{"formula": "tetragonal TiW7", "sg": "P4/mmm", "case": "(111) surface", "xc": "DFT-r2SCAN", "E_surf [J/m²]": 3.81}
{"formula": "DyHS", "sg": "P63/mmc", "xc": "r2SCAN+rVV10 with independent particles and HSE06's gap, at long wavelengths", "static birefringence Δn (IPA)": 0.086, "static refractive index in the independent-particle approximation": 2.61}